HSE06 on r²SCAN geometries run on amorphous In-Zn oxide (In:Zn = 2:1), In atom (with a share of the trapped electrons; neighbours O at 2.03, 2.18, 2.18 and 2.39 Å; nearest metal In at 2.83 Å; 1.65 Å from the defect) at an O vacancy (charge 0; the missing O was bonded to 3 In; nearest metals In at 1.6 Å, In at 2.0 Å, In at 2.3 Å, In at 3.6 Å and In at 3.6 Å) (remark: such values missed their lab check, which had only other elements; a learned potential made the glass; it may ionize in a larger cell) finished: C_Q (e²qQ/h) of ¹¹⁵In = -256 MHz, electric-field-gradient (EFG) asymmetry η = 0.51
r²SCAN run on reduced-density amorphous InGaZnO4 (ρ = 5.53 g cm⁻³), In atom (with a share of the trapped electrons; neighbours O at 2.18, 2.28 and 2.42 Å; nearest metal Ga at 3.05 Å; 3.42 Å from the defect) at interstitial H (charge -1; as a hydroxyl; nearest metals Zn at 2.4 Å, Zn at 2.5 Å, Zn at 2.6 Å, In at 3.3 Å and Ga at 3.4 Å) (remark: such values missed their lab check, which had only other elements; a learned potential made the glass; it may ionize in a larger cell; metals trap two of the electrons, and in HSE06 such forms are almost never as stable as charge +1; includes a lasting rearrangement of the glass) finished: C_Q (e²qQ/h) of ¹¹⁵In = -223 MHz, electric-field-gradient (EFG) asymmetry η = 0.55
r²SCAN run on amorphous In-Ga oxide (In:Ga = 3:1), In atom (bonded to 6 O; 3.74 Å from the defect) at interstitial H (charge -1; as a hydroxyl; nearest metals In at 2.6 Å, In at 2.6 Å, In at 2.6 Å, In at 2.8 Å and In at 3.1 Å) (remark: such values missed their lab check, which had only other elements; a learned potential made the glass; it may ionize in a larger cell; metals trap two of the electrons, and in HSE06 such forms are almost never as stable as charge +1; includes a lasting rearrangement of the glass) finished: C_Q (e²qQ/h) of ¹¹⁵In = 201 MHz, electric-field-gradient (EFG) asymmetry η = 0.54
LAK on r²SCAN geometries run on am-In2O3, In atom (bonded to 6 O at 2.11 to 2.27 Å), sample 1, generated by quenching, no defect introduced (remark: such values missed their lab check, which had only other elements; a learned potential made the glass) finished: C_Q (e²qQ/h) of ¹¹⁵In = -66 MHz
HSE06 on r²SCAN geometries run on non-crystalline In–Ga–Zn oxide with [In]:[Ga]:[Zn] = 2:1:1, In atom (bonded to 5 O at 2.05 to 2.21 Å), sample 3, generated by quenching, no defect introduced (remark: such values missed their lab check, which had only other elements; a learned potential made the glass) finished: C_Q (e²qQ/h) of ¹¹⁵In = 309 MHz
r²SCAN with semicore states run on non-crystalline In–Ga–Zn oxide with [In]:[Ga]:[Zn] = 2:2:1, In atom (bonded to 6 O at 2.09 to 2.27 Å), sample 5, generated by quenching, no defect introduced (remark: such values missed their lab check, which had only other elements; a learned potential made the glass) finished: C_Q (e²qQ/h) of ¹¹⁵In = 186 MHz
LAK on r²SCAN geometries run on non-crystalline In–Ga–Zn oxide with [In]:[Ga]:[Zn] = 4:1:1, In atom (bonded to 5 O; 2.50 Å from the defect) at interstitial H (charge +1; as a hydroxyl; nearest metals In at 2.5 Å, In at 2.6 Å, In at 2.8 Å, Ga at 3.1 Å and In at 3.1 Å) (remark: such values missed their lab check, which had only other elements; a learned potential made the glass) finished: C_Q (e²qQ/h) of ¹¹⁵In = 83 MHz
LAK on r²SCAN geometries run on amorphous indium-zinc oxide (1:2 In:Zn), In atom (bonded to 5 O; 3.07 Å from the defect) at interstitial H (charge -1; as a hydroxyl; nearest metals Zn at 2.4 Å, In at 2.4 Å, In at 2.8 Å, Zn at 3.0 Å and In at 3.0 Å) (remark: such values missed their lab check, which had only other elements; a learned potential made the glass; it may ionize in a larger cell; metals trap two of the electrons, and in HSE06 such forms are almost never as stable as charge +1) finished: C_Q (e²qQ/h) of ¹¹⁵In = -78 MHz
HSE06 on r²SCAN geometries run on amorphous In-Ga-Zn oxide (In:Ga:Zn = 5:1:3), In atom (bonded to 5 O; 2.95 Å from the defect) at an O vacancy (charge 0; the missing O was bonded to 3 In; nearest metals In at 2.0 Å, Zn at 2.2 Å, In at 2.4 Å, In at 2.5 Å and In at 2.9 Å) (remark: such values missed their lab check, which had only other elements; a learned potential made the glass; the structure isn't a minimum in HSE06; it may ionize in a larger cell) finished: C_Q (e²qQ/h) of ¹¹⁵In = 263 MHz
LAK on r²SCAN geometries run on non-crystalline In–Ga–Zn oxide with [In]:[Ga]:[Zn] = 1:1:2, In atom (bonded to 5 O; 3.10 Å from the defect) at interstitial H (charge -1; as a hydroxyl; nearest metals Ga at 2.3 Å, Zn at 2.4 Å, Zn at 2.5 Å, Zn at 2.5 Å and In at 3.1 Å) (remark: such values missed their lab check, which had only other elements; a learned potential made the glass; it may ionize in a larger cell; metals trap two of the electrons, and in HSE06 such forms are almost never as stable as charge +1) finished: C_Q (e²qQ/h) of ¹¹⁵In = -275 MHz
r²SCAN run on amorphous indium-zinc oxide (1:1 In:Zn), In atom (bonded to 6 O at 2.09 to 2.31 Å), sample 3, generated by quenching, no defect introduced (remark: such values missed their lab check, which had only other elements; a learned potential made the glass) finished: C_Q (e²qQ/h) of ¹¹⁵In = 217 MHz, electric-field-gradient (EFG) asymmetry η = 0.53
r²SCAN run on amorphous In-Ga oxide (In:Ga = 1:1), In atom (bonded to 6 O; 3.78 Å from the defect) at an O vacancy holding two H (charge +2; as one H on metal and a hydroxyl; the missing O was bonded to 1 In and 2 Ga; nearest metals In at 2.0 Å, Ga at 2.2 Å, Ga at 2.2 Å, Ga at 3.2 Å and In at 3.3 Å) (remark: such values missed their lab check, which had only other elements; a learned potential made the glass; the structure isn't a minimum in HSE06) finished: C_Q (e²qQ/h) of ¹¹⁵In = 140 MHz, electric-field-gradient (EFG) asymmetry η = 0.67
HSE06 on r²SCAN geometries run on non-crystalline In–Ga–Zn oxide with [In]:[Ga]:[Zn] = 3:1:2, In atom (bonded to 4 O and 1 H; to 5 O without the defect; 1.83 Å from the defect) at interstitial H (charge -1; as H on metal; nearest metals Ga at 1.8 Å, In at 1.8 Å, Zn at 2.9 Å, In at 3.0 Å and In at 3.3 Å) (remark: such values missed their lab check, which had only other elements; a learned potential made the glass; usually not the lowest form at this charge) finished: C_Q (e²qQ/h) of ¹¹⁵In = -279 MHz
HSE06 on r²SCAN geometries run on amorphous In-Ga-Zn oxide (In:Ga:Zn = 10:1:1), In atom (bonded to 6 O; 2.55 Å from the defect) at interstitial H (charge +1; as a hydroxyl; nearest metals In at 2.5 Å, In at 2.6 Å, Zn at 2.8 Å, In at 3.1 Å and Ga at 3.3 Å) (remark: such values missed their lab check, which had only other elements; a learned potential made the glass) finished: C_Q (e²qQ/h) of ¹¹⁵In = 134 MHz
HSE06 on r²SCAN geometries run on amorphous In-Ga-Zn oxide (In:Ga:Zn = 4:2:3), In atom (with a share of the trapped electrons; neighbours O at 2.13, 2.23, 2.25 and 2.27 Å; nearest metal Zn at 2.78 Å; 1.54 Å from the defect) at an O vacancy holding one H (charge -1; as H on metal; the missing O was bonded to 2 In and 2 Ga; nearest metals In at 1.5 Å, Zn at 1.7 Å, In at 2.3 Å, Ga at 2.8 Å and Ga at 3.7 Å) (remark: such values missed their lab check, which had only other elements; a learned potential made the glass; metals trap two of the electrons, and in HSE06 such forms are almost never as stable as charge +1) finished: C_Q (e²qQ/h) of ¹¹⁵In = 257 MHz, electric-field-gradient (EFG) asymmetry η = 0.13